Cd(NH2)I (space group Pmma) by r²SCAN+rVV10 shifted to the HSE06 gap => long-wavelength refractive index 1.99, high-frequency dielectric constant 3.96, n at 589 nm 2.05, double refraction at long wavelengths 0.086, optical anisotropy Δn (589 nm) 0.104, V<sub>d</sub> 23
CaPd<sub>5</sub>Si<sub>2</sub> (space group Immm) by r2SCAN meta-GGA => atomic volume 16.6 Å³ per atom
La5CO4 (space group Immm) by r2SCAN meta-GGA => atomic volume 17.9 Å³ per atom
bonattite (CuSO<sub>4</sub>·3H<sub>2</sub>O) by r²SCAN+U+rVV10 => magnetic polarization J 0.090 T